* MgCo<sub>5</sub>MnO<sub>12</sub> (space group P1): r2SCAN+U+rVV10 single-layer strain on separation from the parent crystal 0.0 %, bulk layer spacing d 9.22 Å, minimum interlayer atom–atom distance 2.95 Å
* MnPS<sub>3</sub> (space group R-3): r2SCAN+rVV10 single-layer strain on separation from the parent crystal 0.0 %, bulk layer spacing d 6.45 Å, minimum interlayer atom–atom distance 3.77 Å
* IrV<sub>3</sub>Te<sub>8</sub> (space group C2/m): r2SCAN+rVV10 single-layer strain on separation from the parent crystal -0.9 %, bulk layer spacing d 6.79 Å, minimum interlayer atom–atom distance 3.87 Å
* Cd<sub>3</sub>MnCl<sub>8</sub> (space group R-3m): r2SCAN+U+rVV10 single-layer strain on separation from the parent crystal -0.3 %, bulk layer spacing d 5.82 Å, minimum interlayer atom–atom distance 3.65 Å
* Ti<sub>2</sub>Te<sub>3</sub>Se (space group Pm): r2SCAN+rVV10 single-layer strain on separation from the parent crystal -0.3 %, bulk layer spacing d 6.58 Å, minimum interlayer atom–atom distance 3.81 Å
* Mg<sub>2</sub>Ga<sub>2</sub>S<sub>5</sub> (space group P-3m1): r2SCAN+rVV10 single-layer strain on separation from the parent crystal 0.0 %, bulk layer spacing d 15.21 Å, minimum interlayer atom–atom distance 3.82 Å
* ZrSbS<sub>4</sub> (space group C2/m): r2SCAN+rVV10 single-layer strain on separation from the parent crystal 0.0 %, bulk layer spacing d 5.87 Å, minimum interlayer atom–atom distance 3.59 Å
* Ca<sub>4</sub>S<sub>3</sub> (space group R-3m): r2SCAN+rVV10 single-layer strain on separation from the parent crystal -0.6 %, bulk layer spacing d 13.09 Å, minimum interlayer atom–atom distance 3.96 Å
* As2Se2S (space group R3m): r2SCAN+rVV10 single-layer strain on separation from the parent crystal -0.3 %, bulk layer spacing d 9.24 Å, minimum interlayer atom–atom distance 3.62 Å
* Ta<sub>2</sub>Te (space group P4/nmm): r2SCAN+rVV10 single-layer strain on separation from the parent crystal 0.2 %, bulk layer spacing d 10.88 Å, minimum interlayer atom–atom distance 4.05 Å
* LiScP<sub>2</sub>S<sub>6</sub> (space group P-31c): r2SCAN+rVV10 single-layer strain on separation from the parent crystal 0.0 %, bulk layer spacing d 6.43 Å, minimum interlayer atom–atom distance 3.77 Å
* NiBi<sub>2</sub> (space group P-3m1): r2SCAN+rVV10 single-layer strain on separation from the parent crystal 1.0 %, bulk layer spacing d 5.38 Å, minimum interlayer atom–atom distance 3.62 Å
* SiTe (space group R-3m): r2SCAN+rVV10 single-layer strain on separation from the parent crystal -1.6 %, bulk layer spacing d 3.99 Å, minimum interlayer atom–atom distance 2.70 Å
* MgAl<sub>2</sub>Se<sub>4</sub> (space group R-3m): r2SCAN+rVV10 single-layer strain on separation from the parent crystal 0.0 %, bulk layer spacing d 12.90 Å, minimum interlayer atom–atom distance 4.03 Å
* BaBi<sub>2</sub>As<sub>2</sub> (space group R-3m): r2SCAN+rVV10 single-layer strain on separation from the parent crystal -2.0 %, bulk layer spacing d 8.42 Å, minimum interlayer atom–atom distance 3.52 Å
* Ca<sub>2</sub>P<sub>2</sub>S<sub>6</sub> (space group R-3): r2SCAN+rVV10 single-layer strain on separation from the parent crystal 0.0 %, bulk layer spacing d 6.46 Å, minimum interlayer atom–atom distance 3.76 Å
* Mg<sub>2</sub>Ga<sub>2</sub>Se<sub>3</sub>S<sub>2</sub> (space group P-3m1): r2SCAN+rVV10 single-layer strain on separation from the parent crystal 0.0 %, bulk layer spacing d 15.67 Å, minimum interlayer atom–atom distance 3.97 Å
* SbP<sub>2</sub> (space group C2/m): r2SCAN+rVV10 single-layer strain on separation from the parent crystal 0.3 %, bulk layer spacing d 5.44 Å, minimum interlayer atom–atom distance 3.59 Å
* Ti<sub>2</sub>AsTe<sub>2</sub> (space group R-3m): r2SCAN+rVV10 single-layer strain on separation from the parent crystal -0.2 %, bulk layer spacing d 9.64 Å, minimum interlayer atom–atom distance 3.94 Å
* BaCa<sub>3</sub>Pt (space group I4mm): r2SCAN+rVV10 single-layer strain on separation from the parent crystal -2.7 %, bulk layer spacing d 5.95 Å, minimum interlayer atom–atom distance 4.05 Å
* As<sub>3</sub>Se<sub>4</sub> (space group R-3m): r2SCAN+rVV10 single-layer strain on separation from the parent crystal -0.4 %, bulk layer spacing d 12.01 Å, minimum interlayer atom–atom distance 3.58 Å
* InGaSeS (space group P3m1): r2SCAN+rVV10 single-layer strain on separation from the parent crystal -0.2 %, bulk layer spacing d 8.11 Å, minimum interlayer atom–atom distance 3.83 Å
* SrCaCu<sub>2</sub> (space group R3m): r2SCAN+rVV10 single-layer strain on separation from the parent crystal 0.4 %, bulk layer spacing d 7.41 Å, minimum interlayer atom–atom distance 4.30 Å
* IrSF (space group P3m1): r2SCAN+rVV10 single-layer strain on separation from the parent crystal -0.4 %, bulk layer spacing d 4.70 Å, minimum interlayer atom–atom distance 3.07 Å